Calculated properties

## Mn4Fe3Ni (space group P4/mmm)
GGA-PBEsol results
bulk modulus: 223 GPa

## Sc3RuAg2 (space group P4/mmm), +2% uniaxial strain along [001]
vdW-DF3-opt2 results
theoretical band gap: 0.00 eV